DFT results

Crystal  Space group  System  Theory  Remark  Result
bare amorphous InGaZnO4  -  C atom (in C2H5O; bonded to 3 H and C) of reacted Si(OEt)4 (split into C6H15O3Si (on O and Zn) and C2H5O (on Zn)), coverage 0.86 per nm²  r2SCAN on r2SCAN+rVV10 geometries  one small patch, and a learned potential made the glass; other products may be lower  Q$_{Bader}$ of C (ground state) -0.04 e; net Bader charge of the core-ionized carbon atom, core-hole charge included -1.12 e; gain in QTAIM electron population of the adsorbate due to the core hole (exaggerates the charge transfer) 0.13
methylated amorphous SiO$_2$ with 2.8 Si-CH$_3$/nm² and 1.4 OH/nm² (model of SiOCH)  -  reaction [C2H3O2]* + Ru(EtCp)(dmpd) → dmpd* + [C2H3O2]Ru(EtCp) (Ru(EtCp)(dmpd) = (2,4-dimethylpentadienyl)(ethylcyclopentadienyl)ruthenium) at a full inhibitor layer of acetic acid (bound by AcOH + OH* → C2H3O2* + H2O; 0.7 per nm²), 1.45 nm² supercell, gas pressure 10 Pa  transition-state theory on HSE06-D3(BJ)//r2SCAN+rVV10  not checked against measurements; a higher saddle may lie on the way; from a constrained structure, not a true saddle; one patch of a glass that a learned potential made; the slab may have a lower form; with estimated vibrations  log10(k/s⁻¹) from the adsorbed state at 250 °C -27.7
TiSi$_2$  Fddd  Co substituting for Ti (CoTi), a < b < c axis setting  LAK + defect scattering theory  not checked against measurements  Δρ$_0$,avg/c in the dilute limit 36.9 μΩ cm per at.%
diamond cubic Si  -  Zn in an interstitial position (Zn$_\text{i}$), charge state 0, 1×10²⁰ defects per cm³  PBEsol (partly with r2SCAN force constants) + T-matrix and Boltzmann transport  the same calculation in r2SCAN missed its lab check; from a small supercell, whose images affect the defect strongly  lattice thermal conductivity at 300 K with defect scattering from force-constant changes only (defect mass neglected) 103 W/mK